Calculated properties

underdense amorphous InGaZnO4 of density 4.75 g/cm³, O atom (bonded to 3 In at 2.01 to 2.11 Å), defect-free, melt-quenched sample 6 | r2SCAN with semicore states (remark: such values missed their lab check; a learned potential made the glass) | quadrupole coupling C_Q of ¹⁷O: 4.93 MHz